outward diffusion of N at the stepped Mo(321) surface (the most weakly bound atom of an adsorbed layer of 10.8 N atoms/nm² (6 per cell), with the others left on the surface, from its most stable site 2.15 to 4.3 Å deep to that up to 2.15 Å deep) was studied in BEEF-vdW on rescaled rev-vdW-DF2 geometries (remark: not checked against measurements; a whole plane shifted sideways, so it may depend on the slab's size), where its overall barrier (without zero-point energy) equals 1.23 eV. Within rev-vdW-DF2//r2SCAN+rVV10, the etch step (*Ge)GeH3 + H(g) → *Ge• + GeH4(g) (H• breaking the last Ge-Ge back bond) on Ge(111) with one H on each top Ge atom (1.25 nm^2 surface supercell) (remark: r2SCAN+rVV10 missed its lab check on barriers; no saddle was found; semilocal DFT tends to lower or remove radicals' barriers) is found to have an overall barrier (largest rise from any state to a later one, desorption included) of 0.17 eV. Within RPBE on rescaled rev-vdW-DF2 geometries, inward migration of B at the Ni-terminated (100) surface of δ-Ni₂Si (cell axes b < a < c, 1.9 B per nm², starting at the favoured surface site and ending at the favoured site ≤ 2.15 Å deep) (remark: not checked against measurements) is found to have an overall barrier (without zero-point energy) of 0.64 eV. Within RPBE//r2SCAN+rVV10, the reaction O-H* + Zr(NMe2)4 → O-Zr(NMe2)3* + HNMe2 (first ligand exchange) on hydroxylated m-ZrO₂(1̄11) with 4.5 bridging OH groups per nm² (periodic surface cell, 1.33 nm²) (remark: r2SCAN+rVV10 missed its lab check on barriers; a higher saddle may lie on the way; a lower path may exist; the path ends above the lowest product, and the step's own rise may be far lower) is found to have an overall barrier (largest rise from any state to a later one, desorption included) of 1.14 eV. The reaction O-SiH2I* + OH → O-SiH2(OH)* + I (ligand's substitution by a radical; following O-H* + SiH2I2 → O-SiH2I* + HI; the grafted Si is bonded to one O of the surface) on α-cristobalite SiO₂(101) with 4.9 single Si-OH groups per nm² (periodic surface cell, 1.63 nm²) was studied in r2SCAN+rVV10 (remark: not checked against measurements; no saddle was found; the products apart lie too high, without the free I atom's spin-orbit coupling), where its overall barrier (largest rise from any state to a later one, desorption included) equals 0.24 eV. Within RPBE on rescaled rev-vdW-DF2 geometries, boron diffusion toward the stepped Ir(211) surface from below (B areal density 1.4 nm⁻², from the energetically preferred site 2.15–4.3 Å below the surface to that in the top 2.15 Å) (remark: not checked against measurements) is found to have an overall barrier (without zero-point energy) of 1.60 eV. Within BEEF-vdW on rescaled rev-vdW-DF2 geometries, inward diffusion of H at the Si-terminated MnP-type RhSi(011) surface (axes b < a < c, the most weakly bound atom of an adsorbed layer of 10.1 H atoms/nm² (8 per cell), with the others left on the surface, from its most stable site up to 2.15 Å deep to that 2.15 to 4.3 Å deep) (remark: not checked against measurements) is found to have an overall barrier (without zero-point energy) of 0.52 eV. The ligand transfer F* + Hhfac → hfac* + HF, which hands hfac to a top Sn atom (originally bonded to 6 F) on SnF₄(001) surface (1.65 nm^2 surface supercell) was studied in rev-vdW-DF2//r2SCAN+rVV10 (remark: r2SCAN+rVV10 missed its lab check on barriers; a higher saddle may lie on the way; a more strongly bound state lies off this path), where its overall barrier (largest rise from any state to a later one, desorption included) equals 0.78 eV. Within HSE06-D3(BJ)//r2SCAN+rVV10, the reaction Ga(C2H5)3(g) + H* → Ga(C2H5)2* + C2H6(g) (exchange with a surface group; the molecule's C atom bonds to the surface group's H atom, and the rest of the molecule stays on the surface) at a surface P atom on H-passivated GaP(001) with a 2×2 reconstruction (one H per dimer, 1.18 nm² cell) (remark: not checked against measurements; includes a rearrangement after desorption) is found to have an overall barrier (largest rise from any state to a later one, desorption included) of 0.87 eV. Within RPBE//r2SCAN+rVV10, the etch step *OH + *OH → *O + H2O(g) (H2O forming from OH and a neighbouring OH; once the site has reacted with 2 HCl) on clean rutile SnO₂(110) surface (supercell cross-section 1.29 nm²) (remark: not checked against measurements; a better way to the gas may need less; sensitive to the slab's thickness; the initial surface may have a lower form) is found to have an overall barrier (largest rise from any state to a later one, desorption included) of 2.52 eV. inward diffusion of Cl at the Al-terminated Al3Ta(110) surface (1.4 Cl atoms/nm², from its most stable site on the surface to that 2.15 to 5 Å deep) was studied in r2SCAN+rVV10 on rescaled rev-vdW-DF2 geometries (remark: not checked against measurements; the saddle leads to a state with a displaced host atom), where its overall barrier (without zero-point energy) equals 7.62 eV. nitrogen ingress at the Al/Ru-terminated (110) face of RuAl (1.3 × 10¹⁴ N atoms/cm², from the preferred adsorption site to the preferred site up to 2.15 Å below the surface) was studied in r2SCAN+rVV10 on rescaled rev-vdW-DF2 geometries (remark: not checked against measurements; the slab may have a lower magnetic state), where its overall barrier (without zero-point energy) equals 1.67 eV. Within rev-vdW-DF2, inward diffusion of H at the Si/Ti-terminated C54-TiSi2(131) surface (axes a < b < c, the most weakly bound atom of an adsorbed layer of 9.5 H atoms/nm² (7 per cell), with the others left on the surface, from its most stable site on the surface to that up to 2.15 Å deep) (remark: not checked against measurements) is found to have an overall barrier (without zero-point energy) of 0.91 eV, a zero-point correction to the barrier of -0.03 eV and a rate prefactor (300 °C) of 8.6e+12 s⁻¹. migration of the F atom deeper into Rh at its (100) surface (most weakly bound F adatom at a coverage of 10.4 atoms/nm² (6 per cell), the rest remaining adsorbed, from its most stable surface site to its most stable subsurface site within 2.15 Å of the surface) was studied in rev-vdW-DF2 (remark: not checked against measurements; the saddle leads to a state with another adatom moved), where its overall barrier (without zero-point energy) equals 2.72 eV. Within rev-vdW-DF2, inward diffusion of B at the TiN(100) surface (1.4 × 10¹⁴ B atoms/cm², from the preferred adsorption site to the preferred site up to 2.15 Å below the surface) (remark: not checked against measurements; magnetic, but relaxed without spin; the highest saddle may be that of a move along the surface; the saddle leads to a state with a displaced host atom) is found to have an overall barrier (without zero-point energy) of 2.64 eV, a zero-point correction to the barrier of 0.01 eV and a rate prefactor (300 °C) of 2.4e+12 s⁻¹. Within rev-vdW-DF2//r2SCAN+rVV10, the ligand transfer Cl* + Sn(acac)2 → acac* + SnCl(acac), which hands acac to a top Cu atom (originally bonded to 3 Cl) on CuCl(110) surface (1.60 nm^2 surface supercell) (remark: r2SCAN+rVV10 missed its lab check on barriers; a higher saddle may lie on the way; a lower path may exist; the product has a lower form; the saddle may be that of another motion; the whole slab distorted, so it may not be the real surface) is found to have an overall barrier (largest rise from any state to a later one, desorption included) of 1.88 eV. Within r2SCAN+rVV10, the etch step *Co + *F → CoF(g) (the Co is an adatom, and takes F from the terrace) on Co(0001) with 1.2×10¹⁴ F/cm² on its terrace (0.84 nm^2 surface supercell) (remark: not checked against measurements; the open-shell product is less sure) is found to have an overall barrier (largest rise from any state to a later one, desorption included) of 3.77 eV. Within HSE06-D3(BJ)//r2SCAN+rVV10, the reaction O-H* + Ga(NEt2)3 → O-Ga(NEt2)2* + HNEt2 (first ligand exchange) on hydroxylated β-Ga2O3(010), with 5.8 terminal OH and 5.8 bridging OH per nm² (1.37 nm² cell) (remark: r2SCAN+rVV10 missed its lab check on barriers; other bonds change too; the path ends above the lowest product, and the step's own rise may be far lower) is found to have an overall barrier (largest rise from any state to a later one, desorption included) of 1.79 eV. The reaction O-H* + TaCl5 → O-TaCl4* + HCl (first ligand exchange) on hydroxylated m-HfO₂(1̄11) (2.3 terminal OH nm⁻², 2.3 bridging OH nm⁻²) (periodic surface cell, 1.31 nm²) was studied in RPBE//r2SCAN+rVV10 (remark: r2SCAN+rVV10 missed its lab check on barriers; other bonds change too; the path ends above the lowest product, and the step's own rise may be far lower; the saddle may be that of another motion), where its overall barrier (largest rise from any state to a later one, desorption included) equals 1.24 eV. Within rev-vdW-DF2, inward diffusion of H at the Si-terminated Mo3Si(110) surface (the most weakly bound atom of an adsorbed layer of 10.3 H atoms/nm² (7 per cell), with the others left on the surface, from its most stable site on the surface to that up to 2.15 Å deep) (remark: not checked against measurements; a lower route may have been missed) is found to have an overall barrier (without zero-point energy) of 1.01 eV, a zero-point correction to the barrier of -0.01 eV and a rate prefactor (300 °C) of 8.4e+12 s⁻¹. The reaction GeH3(g) + H* → GeH4(g) (abstraction by a radical) at a surface Ge atom next to Ge on H-terminated Si(001)-(2×1) (slab area 2.36 nm² per cell) was studied in RPBE//r2SCAN+rVV10 (remark: r2SCAN+rVV10 missed its lab check on barriers; no saddle was found), where its overall barrier (largest rise from any state to a later one, desorption included) equals 0.00 eV. The reaction O-H* + WCl6 → O-WCl5* + HCl (first ligand exchange) on hydroxylated α-Al2O3(0001), with 15.3 bridging OH per nm² (1.37 nm² cell) was studied in HSE06-D3(BJ)//r2SCAN+rVV10 (remark: r2SCAN+rVV10 missed its lab check on barriers; a higher saddle may lie on the way; other bonds change too; the saddle covers only a later part of the step), where its overall barrier (largest rise from any state to a later one, desorption included) equals 0.47 eV. The etch step *Ti + *OH + HF(g) → *Ti-F + H2O(g) (HF turning OH into H2O, with its F going to Ti; once the site has reacted with 1 HF) on clean TiO₂-terminated (001) surface of tetragonal SrTiO₃ (1.21 nm^2 surface supercell) was studied in r2SCAN+rVV10 (remark: not checked against measurements; a higher saddle may lie on the way; no saddle was found; the barrier from the intact adsorbed state is unknown), where its overall barrier (largest rise from any state to a later one, desorption included) equals 0.55 eV. The reaction O-H* + O-Sn(NMe2)3* → (O)2Sn(NMe2)2* + HNMe2 (later ligand exchange; following O-H* + Sn(NMe2)4 → O-Sn(NMe2)3* + HNMe2; the grafted Sn is bonded to two O of the surface) on amorphous InGaZnO₄ surface bearing 6.9 OH groups per nm² (periodic surface cell, 1.16 nm²) was studied in HSE06-D3(BJ)//r2SCAN+rVV10 (remark: r2SCAN+rVV10 missed its lab check on barriers; one patch of a glass that a learned potential made; other bonds change too; the path ends above the lowest product, and the step's own rise may be far lower), where its overall barrier (largest rise from any state to a later one, desorption included) equals 2.58 eV. inward diffusion of B at the Al-terminated Al3Ti(110) surface (1.4 B atoms/nm², from its most stable site up to 2.15 Å deep to that 2.15 to 5 Å deep) was studied in r2SCAN+rVV10 on rescaled rev-vdW-DF2 geometries (remark: not checked against measurements), where its overall barrier (without zero-point energy) equals 1.52 eV. The ligand transfer F* + SiHCl(CH3)2 → Cl* + SiHF(CH3)2, which hands Cl to a top Hf atom (originally bonded to 6 F) on HfOF₂ in amorphous form (1.39 nm^2 surface supercell) was studied in HSE06-D3(BJ)//r2SCAN+rVV10 (remark: r2SCAN+rVV10 missed its lab check on barriers; a higher saddle may lie on the way; a more strongly bound state lies off this path; one site of one small amorphous model; the barrier may be largely the molecule's release from another site), where its overall barrier (largest rise from any state to a later one, desorption included) equals 1.06 eV. The ligand transfer F* + CCl4 → Cl* + CFCl3, which hands Cl to a top Al atom (originally bonded to 5 F) on surface site with coordination number 5 on α-AlF₃(011̄2) (1.92 nm^2 surface supercell) was studied in r2SCAN+rVV10 (remark: this method missed its lab check on barriers; the ligand ends on another atom; the saddle may be that of another motion), where its overall barrier (largest rise from any state to a later one, desorption included) equals 0.78 eV. Within BEEF-vdW on rescaled rev-vdW-DF2 geometries, oxygen ingress at the Co/Si-terminated (110) face of CoSi₂ (8 O adatoms per cell (9.9 per nm²), the least tightly bound one going from its lowest-energy absorbed state up to 2.15 Å deep to the lowest-energy one 2.15–4.3 Å deep, the rest staying on the surface) (remark: not checked against measurements; metastable, as a structure with a displaced host atom lies lower) is found to have an overall barrier (without zero-point energy) of 2.17 eV. migration of the N atom deeper into Ti at its (0001) surface (1.9 × 10¹⁴ N atoms/cm², from the preferred adsorption site to the preferred site up to 2.15 Å below the surface) was studied in rev-vdW-DF2 (remark: this method missed its lab check; magnetic, but relaxed without spin), where its overall barrier (without zero-point energy) equals 0.61 eV, its zero-point correction to the barrier equals -0.02 eV and its rate prefactor (300 °C) equals 7.1e+12 s⁻¹. The reaction Si-H* + Cu(hfac)(vtms) → Si-Cu(vtms)* + Hhfac (ligand exchange on a hydrogen-ended surface; vtms = vinyltrimethylsilane) on Si(100)-(2×1), with one H on each dimer atom (1.18 nm² cell) was studied in r2SCAN+rVV10 (remark: not checked against measurements), where its overall barrier (largest rise from any state to a later one, desorption included) equals 1.61 eV. The etch step *Pd + *F → PdF(g) (the Pd is an adatom, and takes F from the terrace) on Pd(111) with 1.0×10¹⁴ F/cm² on its terrace (1.05 nm^2 surface supercell) was studied in rev-vdW-DF2//r2SCAN+rVV10 (remark: not checked against measurements; a higher saddle may lie on the way; its electronic state is in doubt; the open-shell product is less sure), where its overall barrier (largest rise from any state to a later one, desorption included) equals 2.74 eV. Within rev-vdW-DF2//r2SCAN+rVV10, the reaction O-H* + SiH2Cl2 → O-SiH2Cl* + HCl (first ligand exchange) on hydroxylated bixbyite In₂O₃(111) bearing 3.4 bridging OH groups per nm² (slab area 1.78 nm² per cell) (remark: r2SCAN+rVV10 missed its lab check on barriers; a higher saddle may lie on the way; other bonds change too; the saddle covers only part of the step) is found to have an overall barrier (largest rise from any state to a later one, desorption included) of 0.94 eV.